{"compound": "amorphous InGaZnO4 of low density (5.53 g/cm³)", "system": "O atom (bonded to 1 In, 1 Ga and 1 Zn; 3.77 Å from the defect) at an O vacancy holding one H (charge +1; as H on metal; the missing O was bonded to 2 In, 1 Ga and 1 Zn; nearest metals Ga at 1.7 Å, Zn at 2.0 Å, In at 2.6 Å, In at 2.9 Å and Ga at 3.2 Å)", "method": "r²SCAN", "remark": "such values missed their lab check; a learned potential made the glass", "nuclear quadrupole coupling constant C_Q of ¹⁷O [MHz]": 5.95, "asymmetry parameter η of the electric field gradient tensor": 0.53}